Computed values

We ran r²SCAN on an H atom (neighbours Zn at 1.65 Å (which has 3 O), Ga at 1.77 Å (4 O); nearest O at 2.52 and 2.54 Å) at an O vacancy with one H 3.5 Å away (charge 0; as H on metal; the missing O was bonded to 1 Ga and 3 Zn; the metals nearest to the vacant site are Zn at 1.6 Å, Zn at 2.0 Å, Zn at 2.0 Å, Zn at 2.2 Å and Zn at 3.2 Å) in amorphous indium gallium zinc oxide with an atomic ratio of In:Ga:Zn = 2:1:3 (remark: a learned potential made the glass; this form is never the stable one in HSE06) and found that its integrated s spin density within the atom's PAW sphere is 0.001 electrons.
We ran GGA-PBEsol on a 4-atom Sb cluster on Ir(111) (unreacted with the surface) (remark: the same calculation in r2SCAN+rVV10 missed its lab check) and found that its energy difference between heaped or upright and flat-lying structures (former minus latter) is 3.18 eV.
When an N atom (bonded to 2 C and Si, and to In of the surface) of intact adsorbed SiMe3(NMe2) on clean In0.5Ga0.5As(110) (coverage 0.69 per nm²) is calculated with PBEsol ΔSCF on r2SCAN+rVV10 geometries (remark: not checked against measurements; the alloy is an ordered stand-in), the ΔBE(N 1s) vs. N bonded to 2 C and 1 Si in Me3SiNMe2(g) is 0.31 eV.
We ran LDA on Pca21-phase Hf0.5Zr0.5O2 doped with 6.25% Al and 3.12% Ti (cation-site basis) and containing 1.56% compensating O vacancies (O-site basis) (stress-free, one quasi-random Zr15Hf14Al2TiO63 cell, uniform polarization reversal with oxygen crossing the cation planes, through Pbcm) (remark: the same calculation in r2SCAN+rVV10 missed its lab check; real films switch at far lower fields) and found that its E_c (intrinsic, max. path slope, forward) is 17.1 MV/cm and its theoretical intrinsic coercivity from the steepest slope of the polarization-reversal path, backward is 15.6 MV/cm.
When tin atoms randomly occupying rhodium lattice sites in Rh in Fm-3m, cubic (5.8 per 100 lattice sites) is calculated with LDA on PBEsol geometries, the density of states at the Fermi level is 1.2 states/(eV atom).
When the recoil ejection of SiH3 from the surface of Si(110) with H beyond one per top Si atom, the excess being 6.4 per nm² (kick along the outward normal to the group SiH3 as a whole, which has 1 Si-Si bond to the surface and whose Si lies 1.36 Å below the highest atom, 1.25 nm² cell at 0 K, one trajectory after a recoil of 5.11 eV) is calculated with r2SCAN molecular dynamics, the maximum restoring force on SiH3 is 2.01 eV/Å, the vertical displacement of SiH3 at maximum force is 1.04 Å, the angle of departure from the surface normal as the recoiling SiH3 comes clear is 37 °, the parallel kinetic energy E_∥ of SiH3 on clearing the surface is 0.31 eV, the kinetic energy of the SiH3 group about its centre of mass as it comes free is 0.00 eV and the kinetic energy of the substrate when the SiH3 group clears the surface is 0.36 eV.
We ran ωB97X-D3(BJ) on the gas-phase proton-transfer reaction TiCl3F + HF → TiCl2F2 + HCl and found that its molar reaction entropy Δ_rS at T = 298 K and p = 1 bar is 5.8 J/(mol K) and its ΔZPE of reaction is -4.1 kJ/mol.
We ran r2SCAN+rVV10 on an O atom (bonded to C and Si; one of 2 alike) of intact adsorbed SiPh(OMe)3 on Cu(111) (clean surface) (coverage 0.67 per nm²) and found that its O-C bond distance is 1.42 Å, its O-Si bond distance is 1.63 Å and its vertical distance above the highest heavy atom of the adsorbate-free surface is 4.6 Å.
We ran G0W0@ωB97X-D3(BJ)//ωB97X-D3(BJ) on gaseous BCpMe2 (name: (cyclopentadienyl)dimethylborane) and found that its vertical ionization energy from occupied level 1 (counted from the HOMO, degenerate levels as one) is 8.5 eV, its vertical ionization energy from occupied level 2 (counted from the HOMO, degenerate levels as one) is 9.9 eV, its vertical ionization energy from occupied level 3 (counted from the HOMO, degenerate levels as one) is 11.2 eV, its vertical ionization energy from occupied level 4 (counted from the HOMO, degenerate levels as one) is 11.8 eV, its vertical ionization energy from occupied level 5 (counted from the HOMO, degenerate levels as one) is 12.7 eV and its vertical ionization energy from occupied level 6 (counted from the HOMO, degenerate levels as one) is 13.0 eV.
We ran rev-vdW-DF2//r2SCAN+rVV10 on the reaction AlCl3(g) → AlCl2* + Cl* (dissociative adsorption; AlCl2 goes to the N atom and Cl to the In atom) at two bonded surface atoms (bare In and bare N) on clean (10-10) face of InN (1.61 nm² cell) (remark: not checked against measurements) and found that its E_ads of the unreacted molecule (negative = bound) is -3.36 eV and its reaction energy relative to the separated reactants is -3.70 eV.
When the band of the O-H stretch of OH bonded to two Hf (the lower in wavenumber of 2 such; one mode per cell) at the reacting site after the step O-HfCl3* + H2O → O-HfCl2(OH)* + HCl (earlier: HfCl4 binds at O-H and loses Cl as HCl) on HfO2 (amorphous, surface OH: 6.7 nm⁻²) (1.2 nm² cell) is calculated with GGA-PBEsol (remark: not checked against measurements; one small patch, and a learned potential made the glass; the product may have lower forms; rough, from few k-points), the IR intensity per cell summed over both in-plane directions is 190 km/mol.
When the band of the O-H stretch of weakly hydrogen-bonded OH bonded to three La (the higher in wavenumber of 2 such; 2 modes per cell) at the reacting site after the step O-H* + HfCl4 → O-HfCl3* + HCl on hydroxylated hexagonal La2O3(0001), with 10.0 OH per nm² (1.2 nm² cell) is calculated with r2SCAN+rVV10 (remark: such values missed their lab check in r2SCAN+rVV10; one of several forms of this termination; the product may have lower forms), the min. harmonic freq. in the band is 3755 cm⁻¹, the ν̃_harm of the band's highest-wavenumber component is 3787 cm⁻¹, the ω_harm for an E-field along the surface normal is 3771 cm⁻¹ and the harmonic vibrational frequency (E ∥ surface) is 3766 cm⁻¹.
When the reaction Ge-O + NH3 → Ge-NH2 + H-O of one molecule with one Ge-O bond in amorphous GeO2 (at one 1.75 Å bond picked for a low transition state, with the attacked Ge bonded to 4 O, and the leaving O to 2 Ge at an angle of 160° to the bond) is calculated with PBE0-D3(BJ) on r2SCAN+rVV10 geometries (remark: barely checked against measurements; a learned potential made the glass; probably about 0.2 eV too low, to judge by coupled cluster on molecules; the product is barely a minimum), the E(TS) − E(free molecule) − E(empty glass) is -0.19 eV and the reaction barrier measured from the molecule's most stable state beside the bond is 0.88 eV.
When the reaction N-SiH(NMe2)2* + NH2 → N-SiH(NH2)(NMe2)* + NMe2 (ligand's substitution by a radical; following N-H* + SiH(NMe2)3 → N-SiH(NMe2)2* + HNMe2; the grafted Si is bonded to one NH of the surface) on β-Si3N4(0001) with 6.0 NH2 and 6.0 NH per nm² (1.50 nm² cell) is calculated with HSE06-D3(BJ)//r2SCAN+rVV10 with a ωB97M-V cluster correction (remark: not checked against measurements; a barrierless path may exist), the transition-state energy relative to the separated reactants is 0.10 eV and the reverse barrier from the adsorbed products is 1.05 eV.
When an O atom (bonded to 1 H at 0.99 Å, 1 Si at 1.69 Å and 1 Zn at 2.05 Å; bonded to the added H; 0.2 Å into the amorphous InGaZnO4 from the interface) at an O vacancy with added H and F (charge +2; 0.3 Å into the amorphous InGaZnO4 from the interface) in a stack of bilayer of a-SiO2 on top of a-InGaZnO4 is calculated with HSE06 (remark: one small model of the interface; includes a wider rearrangement of the stack), the ground-state intrinsic atomic orbital (IAO) charge on the oxygen atom is -0.88 e.
We ran r2SCAN+rVV10 on the reaction Si-Si + H2 → Si-H + H-Si of one molecule with one Si-Si bond in Si52N56H16 supercell representing Si-rich amorphous SiN:H with 13 at% H (at one 2.37 Å bond picked as typical, with the attacked Si bonded to 2 N and 2 Si, and the leaving Si to 1 H, 2 N and 1 Si at angles of 100°, 114° and 119° to the bond) (remark: this method missed its lab check on reaction energies; the glass is a bond-switching model) and found that its free energy change of the reaction at 25 °C with every gaseous species at 1 bar is 1.26 eV, its free energy change of the reaction at 400 °C with every gaseous species at 1 bar is 1.77 eV and its free energy change of the reaction at 900 °C with every gaseous species at 1 bar is 2.45 eV.